DFT results

formula & space group & system & theory & result \\
\hline
AlRu$_{2}$P & P2$_{1}$ & - & r²SCAN & total magnetic moment per atom 0.0 μB per atom \\
VB$_{2}$O$_{4}$ & Pbcn & - & r2SCAN+U & D$_{calc}$ 3.20 g/cm^3; ΔE vs. competing phases 104 meV/atom \\
sulvanite-type VCu$_{3}$Te$_{4}$ & - & temperature: 300, mass of: V, mass: 181.0 & Boltzmann equation in r2SCAN, with V's mass set to 181 & share of κ$_{lat}$ due to interband phonon tunnelling at room temperature (r2SCAN, Boltzmann equation, mass substitution on one element) 0.81 %; four-phonon scattering fraction for heat-carrying modes at room temperature from the Boltzmann transport equation with r2SCAN and an altered atomic mass for one element 8.9 %; mean free path Λ$_{50}$ at which the normalized cumulative κ$_{lat}$ reaches 0.5 (r²SCAN BTE, one element's mass modified, T = 300 K) 109.6 nm; lattice thermal conductivity along the a axis at room temperature from the Boltzmann transport equation in r2SCAN with the atomic mass of one element changed 5.82 W/mK; κ$_{L}$ along b at room temperature (r2SCAN, phonon BTE, modified mass for one element) 5.82 W/mK; κ$_{L}$ along c at room temperature (r2SCAN BTE, mass of one atomic species changed) 5.82 W/mK \\
Sr$_{3}$P$_{2}$ & I$\bar{4}$2d & - & r2SCAN+rVV10 & shear modulus of elasticity 24 GPa; Young's modulus 60 GPa \\